DFT results

[HSE06 on r2SCAN geometries] Hg-doped InSb (F-43m, 4.5×10²⁰ cm⁻³, 3.12% of In sites substituted), periodic array of neutral dopants, at the undoped r2SCAN+rVV10 lattice, no spin-orbit coupling (remark: this method missed its lab check): optical band gap widening of the undoped host with the same number of holes in the rigid-band model = 0.402 eV, optical effective mass m*_opt (undoped host, rigid bands, same hole concentration) = 0.370 m0, rigid-band unscreened plasma energy of the pristine host at equal hole density = 1.30 eV
[r²SCAN] Ca-doped GaAs (F-43m, 3.4×10²⁰ cm⁻³, 1.56% of Ga sites substituted), periodic array of neutral dopants, at the undoped r2SCAN lattice, no spin-orbit coupling (remark: the same calculation in HSE06 missed its lab check): optical band gap widening = 0.233 eV, optical (conductivity) effective mass of holes = 0.542 m0, unscreened Drude plasma energy = 0.934 eV